Q: What does r2SCAN give for the neutral Na vacancy in Na₂Li₂HfO₄ (C2/m) (vs. pure elements, 27 atoms/cell)?
A: The defect formation enthalpy ΔHf is 4.13 eV.

Task: estimate the r2SCAN result for a neutral Sn interstitial in AuCuSn2 (P1) (24-atom cell, from the pure elements).
Answer: defect formation enthalpy ΔHf 1.48 eV

Q: What does HSE06 give for the neutral Cu vacancy (site 1 of 2) in K₂Cu₃Se₄O₁₂ (P-1) (vs. pure elements, 42 atoms/cell) (remark: doubtful: it includes the strain energy of another functional's geometry)?
A: The defect formation enthalpy ΔHf is 4.64 eV.

Task: estimate the r2SCAN result for the neutral Ga vacancy (next to 2 As and 2 P) in Ga₄P₃As (P222₁) (vs. pure elements, 32 atoms/cell).
Answer: defect formation enthalpy ΔHf 4.10 eV

Q: What does LAK give for a neutral Sb vacancy (next to 1 Se and 5 Te) in a sheet of Sb6SeTe8 (30-atom cell, from the pure elements) (remark: doubtful: it includes the strain energy of another functional's geometry)?
A: The defect formation enthalpy ΔHf is 1.14 eV.

Q: What does r2SCAN+rVV10 give for a neutral Au-on-Mg antisite (next to 2 Au, 4 Mg and 6 Pt) in Mg6Pt5Au (P2/m) (24-atom cell, from the pure elements) (remark: doubtful: it includes the strain energy of another functional's geometry)?
A: The defect formation enthalpy ΔHf is 1.26 eV.

Task: estimate the HSE06 result for neutral Sr on the Mg site in SrMg₂Ag₂Sn₂ (R-3m) (vs. pure elements, 28 atoms/cell) (remark: doubtful: it includes the strain energy of another functional's geometry).
Answer: defect formation enthalpy ΔHf 0.78 eV

Q: What does HSE06 give for the neutral Ga vacancy (site 4 of 7) in Ga₇NP₂As₄ (P1) (vs. pure elements, 28 atoms/cell) (remark: doubtful: it includes the strain energy of another functional's geometry)?
A: The defect formation enthalpy ΔHf is 4.15 eV.